{"formula": "Mg7NiO8", "sg": "P4/mmm", "xc": "r2SCAN+rVV10", "largest atomic spin magnetic moment [μB]": 1.692}
{"formula": "orthorhombic magnesium silicon nitride", "case": "Y dopant on a Mg site (YMg), substitution level 1/8", "xc": "HSE06", "remark": "doubtful: differences from other cells or methods may come from unequal k-meshes, smearings or other settings", "largest atomic spin magnetic moment [μB]": 0.246}
{"formula": "BaOsTeO6", "sg": "P312", "xc": "MVS", "largest atomic spin magnetic moment [μB]": 1.549}
{"formula": "In2MnZr2S6", "sg": "C2/m", "xc": "r²SCAN", "remark": "not the ground state", "largest atomic spin magnetic moment [μB]": 4.436}
{"formula": "Sr8RuIrO12", "sg": "R-3", "xc": "r²SCAN", "largest atomic spin magnetic moment [μB]": 1.894, "formation energy referenced to the R-3c phases of Sr4IrO6 and Sr4RuO6 [meV atom⁻¹]": -4.893}
{"formula": "LaCo2", "sg": "Fd-3m", "case": "Fe dopant on a Co site (FeCo), substitution level 1/16", "xc": "PBEsol", "largest atomic spin magnetic moment [μB]": 2.074}
{"formula": "K3Ta2BiO9", "sg": "P-3m1", "case": "Zr dopant on a Ta site (ZrTa), substitution level 1/4", "xc": "LAK", "largest atomic spin magnetic moment [μB]": 0.094}
{"formula": "MgPdCuO4", "sg": "Imma", "xc": "r²SCAN", "largest atomic spin magnetic moment [μB]": 0.675}
{"formula": "Cs2RhF6", "sg": "P-3m1", "xc": "HSE06", "largest atomic spin magnetic moment [μB]": 0.806}
{"formula": "(110)-oriented SrReF6 surface", "sg": "Fm-3m", "case": "9.2 Å thick layer", "xc": "PBEsol", "largest atomic spin magnetic moment [μB]": 1.580}
{"formula": "(110)-oriented MnAlSi surface", "sg": "I4mm", "case": "4.2 Å thick layer", "xc": "HSE06+SOC", "largest atomic spin magnetic moment [μB]": 3.216, "magnitude of the largest atomic orbital magnetic moment [μB]": 0.023}
{"formula": "TiMnGaC", "sg": "P63mc", "xc": "r²SCAN", "remark": "doubtful", "largest atomic spin magnetic moment [μB]": 2.357}
{"formula": "MgNi3F8", "sg": "R-3m", "xc": "HSE03", "largest atomic spin magnetic moment [μB]": 1.784}
{"formula": "BaOsF6", "sg": "R-3m", "xc": "Hartree-Fock", "largest atomic spin magnetic moment [μB]": 1.408}
{"formula": "Ba3NiO4", "sg": "R-3c", "xc": "AM05", "largest atomic spin magnetic moment [μB]": 1.247}
{"formula": "(10-10)-oriented Rb2LiCrI6 surface", "sg": "P-3m1", "case": "20.5 Å thick layer", "xc": "r²SCAN", "largest atomic spin magnetic moment [μB]": 3.194}